DFT results

[HSE06 on r2SCAN geometries] amorphous InGaZnO4, O atom (bonded to 3 In and 1 Zn; 2.79 Å from the defect) at interstitial H (charge -1; as H on metal; nearest metals In at 2.1 Å, In at 2.1 Å, Zn at 2.7 Å, Ga at 2.7 Å and In at 2.7 Å) (remark: such values missed their lab check; a learned potential made the glass; usually not the lowest form at this charge): ¹⁷O quadrupole coupling constant (C_Q) = 2.22 MHz